Calculated properties

[MS-PBEl] BaFeRhP2 [I-4m2]: enthalpy of formation = -0.85 eV/atom
[WC] Cs2HgGeCl6 [Fm-3m]: enthalpy of formation = -1.51 eV/atom
[PET-MAD-S 1.6 (machine-learned potential)] BaSr3H4N4 [Imm2]: enthalpy of formation = -0.79 eV/atom
[r²SCAN] Al2CS [I-42d]: enthalpy of formation = -0.76 eV/atom
[r²SCAN] ordered Ta0.5Nb0.5Mn [P4/mmm]: enthalpy of formation = -0.07 eV/atom
[GGA-PBEsol] intermetallic Ba2SrCu6Ga3 [C2/m]: enthalpy of formation = -0.22 eV/atom
[DFT-LDA] lithium mercury iodide (Li2HgI4) [P-42m]: enthalpy of formation = -1.13 eV/atom
[r²SCAN] yttrium titanium phosphide (YTiP2) [R-3m]: enthalpy of formation = -1.50 eV/atom
[optB88-vdW] NbNiCuAl [P-6m2]: enthalpy of formation = -0.28 eV/atom
[GGA-PBEsol] Ga2AlP2N [I-4m2]: enthalpy of formation = -0.34 eV/atom
[MACE-MPA-0 (machine-learned potential)] intermetallic CrAl2 [P6/mmm]: enthalpy of formation = 0.03 eV/atom
[GGA-PBEsol] LuGa2Ge2 [I4/mmm]: enthalpy of formation = -0.16 eV/atom